First-principles data

CsRbZrCl6 (F-43m), +0.8% uniaxial strain along [110] / PBE (remark: doubtful) / electron effective mass 2.51 electron masses
ordered MgS$_{0.5}$Se$_{0.5}$ (P4/mmm), uniaxial strain ε = +0.75% along [110] / r²SCAN / electron effective mass 0.32 electron masses
Rb$_3$CuO$_2$ (P2$_1$/c), under +4.5% shear between [100] and [010] / PBEsol / electron effective mass 0.72 electron masses
Zr$_4$GeO$_{10}$ (Immm) / r²SCAN (remark: doubtful) / electron effective mass 1.12 electron masses
ordered ZnS$_{0.6}$Se$_{0.4}$ (Cm), uniaxial strain ε = +1% along [001] / PBE / electron effective mass 0.13 electron masses
PbSnO$_2$ (P4mm), uniaxial strain ε = +1% along [110] / rev-vdW-DF2 / electron effective mass 0.29 electron masses
ordered W$_{0.5}$Mo$_{0.5}$Se$_2$ (P$\bar{6}$m2) / PBE / electron effective mass 0.49 electron masses
HgTe (P3221), +1% biaxial strain in the (0001) plane / PBE / electron effective mass 0.50 electron masses; vs observed: unstrained HgTe (zincblende, F-43m): electron mass 0.03 m_e (300 K, density-of-states)
Ga$_2$AlPAs$_2$ (Cm), (001)-plane biaxial strain: -1% / PBE / electron effective mass 0.36 electron masses
GePbO$_2$ (P4mm) / PBE / electron effective mass 0.29 electron masses
ordered Ba$_{0.5}$Sr$_{0.5}$TiO$_3$ (P4/mmm) / PBEsol / electron effective mass 0.56 electron masses
lutetium niobate (P$\bar{4}$m2), at 12 GPa / PBEsol (remark: doubtful) / electron effective mass 0.55 electron masses
LaY$_2$ScO$_6$ (R3) / AM05 / electron effective mass 0.92 electron masses
NaScTe$_2$ (I4/mcm), fixed NaAlTe$_2$ cell / PBE (remark: doubtful) / electron effective mass 1.03 electron masses
BeSnO$_2$ (I$\bar{4}$2d) / PBEsol / electron effective mass 0.46 electron masses
ordered In$_{0.75}$Ga$_{0.25}$Se$_{0.5}$S$_{0.5}$ (P3m1) / PBE+D3(BJ) / electron effective mass 0.11 electron masses
InAlO3 (R3c) / r²SCAN / electron effective mass 0.31 electron masses
CdSc$_2$Si$_2$O$_8$ (P$\bar{3}$c1) / PBE / electron effective mass 0.80 electron masses
BiAsO4 (I-4) / PBE+D3 / electron effective mass 1.33 electron masses
yttrium oxide (P2$_1$/m), (010)-plane biaxial strain: +0.75% / LDA / electron effective mass 0.96 electron masses
YInAl$_2$N$_4$ (Cm) / r²SCAN / electron effective mass 0.24 electron masses
Pb$_2$LaNbO$_6$ (Pmm2), uniaxial strain ε = -1% along [001] / PBE / electron effective mass 0.41 electron masses
ZrGeSi2O8 (P3m1) / revTPSS / electron effective mass 0.66 electron masses
Sr$_4$GeSeTe$_4$ (R3m) / PBEsol / electron effective mass 0.25 electron masses
titanium orthosilicate (Pmma), fixed SnSiO$_4$ cell / PBE (remark: doubtful) / electron effective mass 1.48 electron masses
Mo2Se3Te (P3m1), +1.5% biaxial strain in the (0001) plane, other dimensions held / PBE+D3(BJ) (remark: doubtful) / electron effective mass 0.71 electron masses
CsCl-type thallium bromide / LDA / electron effective mass 0.15 electron masses; vs observed: electron mass 0.5 m_e (cubic, polaron)
wurtzite MgTe (P63mc), -0.5% biaxial strain in the (0001) plane / PBEsol / electron effective mass 0.17 electron masses
MgSnZn$_2$O$_4$ (P$\bar{4}$2m), at 12 GPa / WC / electron effective mass 0.39 electron masses
Si3Ge3N8 (R3), +4.5% uniaxial strain along [0001] / PBE+D3(BJ) / electron effective mass 0.31 electron masses
MgTeO$_4$ (Cmcm) / mBJ / electron effective mass 0.64 electron masses
silicon tetrabromide (P2$_1$/c), uniaxial strain ε = -0.75% along [001] / rev-vdW-DF2 / electron effective mass 0.61 electron masses